Computed values

With rVV10, we obtain for ordered FeTaTe0.5Se2.5 (No. 6) (remark: not the ground state) a calculated E_gap of 0.00 eV. With r2SCAN+D4, we obtain for ordered Mg0.5Cd0.5Se (No. 115) (biaxially strained by +1.5% in the (100) plane) a calculated E_gap of 1.79 eV. Calculations on V2Al3 (No. 12) with PBEsol+DMFT yield a calculated E_gap of 0.00 eV. With HSE, we obtain for TiMoSi (Ima2) a calculated E_gap of 0.00 eV.